First-principles data

Crystal; Space group; Functional; Energy above hull [meV/atom]; Cohesive energy [eV/atom]; Density [g/cm³]
C₉H₁₀F₆O₅; P2₁, monoclinic; r2SCAN+rVV10; 244; 4.61; 1.80